First-principles data

Crystal  Space group  Case  Method  Remark  Energy relative to the Pbcn phase [meV/atom]
CSe$_2$  P4$_2$/mnm, No. 136  P42/mnm before relaxation  r²SCAN  doubtful: it includes the strain energy of another functional's geometry  7.55